Crystal, Case, Method, Remark, Stable charge with the Fermi level at the VBM of amorphous InGaZn4O7 [e], Stable charge with the Fermi level at the CBM of amorphous InGaZn4O7 [e]
oxygen interstitial near the heterointerface of an amorphous HfO2 film on amorphous InGaZn4O7, "3.1 Å into the amorphous InGaZn4O7 from interface 1, bonded to 1 Ga + 1 In + 2 Zn at charge 0, bonded to 1 Ga + 1 In + 2 Zn at charge -2", DFT-r2SCAN, one site in one model; shallow levels aren't counted; includes a wider rearrangement of the stack, 0.00, -2